Simulation summary

SbP3O9 (100) surface [Cc] by r2SCAN meta-GGA => surface formation energy 0.65 J m-2
SnRbP (10-11) surface [P6_3mc] by r²SCAN+rVV10 (remark: may be polar) => surface formation energy 0.60 J m-2
Mn2Rb3Cl7 (001) surface [I4/mmm] by r²SCAN+U+rVV10 => surface formation energy 0.17 J m-2
MgBi2Te4 (0001) surface [R-3m] by r²SCAN+rVV10 => surface formation energy 0.15 J m-2
Nb4Sr3O12 (110) surface [Im-3] by r2SCAN meta-GGA => surface formation energy 1.43 J m-2
V3Ti2C4 (31-2) surface [C2/m] by r2SCAN meta-GGA => surface formation energy 1.98 J m-2
Ag2SbSe3 [Pnma], (010) surface by r²SCAN+rVV10 => surface formation energy 0.49 J m-2
defect chalcopyrite zinc aluminum selenide (121) surface by r²SCAN+rVV10 => surface formation energy 0.76 J m-2